Computed values

Within DFT (r2SCAN), ordered Ge0.125Si0.875O2 (space group P3_121) is found to have a mean Bader charge on germanium atoms of 2.61 e, a mean Bader charge on silicon atoms of 3.36 e and a mean Bader charge on oxygen atoms of -1.63 e.